We ran r2SCAN on the (110) surface of MgCdSe2 (No. 122) and found that its surface energy per unit area is 0.45 J m⁻².
We ran r2SCAN on the (100) surface of TaZnAl (No. 38) and found that its surface energy per unit area is 2.01 J m⁻².
We ran r2SCAN on the (131) surface of ScHf3 (Cmcm) and found that its surface energy per unit area is 2.05 J m⁻².
We ran r2SCAN on the (111) surface of Sc2SnSb (No. 63) and found that its surface energy per unit area is 0.69 J m⁻².
We ran r2SCAN on the (111) surface of Ca4Ni2RuC5 (No. 12) and found that its surface energy per unit area is 0.96 J m⁻².
When the (101) surface of Cu4FeGe2S7 (No. 5) is calculated with r2SCAN, the surface energy per unit area is 0.53 J m⁻².
When the (100) surface of Y2Be2GeO7 (P-421m) is calculated with r2SCAN, the surface energy per unit area is 1.29 J m⁻².
We ran r2SCAN on the (011) surface of KTaWO6 (Ima2) (remark: may be polar) and found that its surface energy per unit area is 0.91 J m⁻².